DFT results

amorphous O0.6667Zr0.3333, interstitial Cu (Cu(i)) by HSE (remark: this method failed its lab check; a learned potential made the glass) -> site-to-site standard deviation of the ε(+3/+2) transition level relative to the valence band maximum 0.30 eV, site-to-site standard deviation of the ε(+2/+1) transition level relative to the valence band maximum 0.34 eV, site-to-site standard deviation of the ε(+1/0) transition level relative to the valence band maximum 0.27 eV, site-to-site standard deviation of the ε(0/-1) transition level relative to the valence band maximum 0.28 eV, site-to-site standard deviation of the ε(+1/-1) transition level relative to the valence band maximum 0.26 eV
amorphous Nb0.58Si0.35Ti0.07O2.29 by r2SCAN+rVV10 (remark: a learned potential made the glass; this method failed its lab check; its conductivities tend to be low) -> Allen–Feldman thermal conductivity κAF at T = 100 K 0.377 W/(m·K), Allen–Feldman thermal conductivity κAF at T = 150 K 0.507 W/(m·K), Allen–Feldman thermal conductivity κAF at T = 200 K 0.598 W/(m·K), Allen–Feldman thermal conductivity κAF at T = 250 K 0.666 W/(m·K), Allen–Feldman thermal conductivity κAF at T = 400 K 0.788 W/(m·K), Allen–Feldman thermal conductivity κAF at T = 500 K 0.831 W/(m·K)
amorphous Si0.55Al0.27B0.11Ti0.07O1.81 by r2SCAN+rVV10 (remark: a learned potential made the glass; the cells have voids) -> mass density 2.46 g cm⁻³
amorphous O0.6364La0.1818Hf0.1818, Ru substitutional on Hf (Ru(Hf)) by HSE (remark: this method failed its lab check; a learned potential made the glass) -> site-to-site standard deviation of the ε(+2/+1) transition level relative to the valence band maximum 0.35 eV, site-to-site standard deviation of the ε(+1/0) transition level relative to the valence band maximum 0.20 eV, site-to-site standard deviation of the ε(0/-1) transition level relative to the valence band maximum 0.21 eV, site-to-site standard deviation of the ε(-1/-2) transition level relative to the valence band maximum 0.25 eV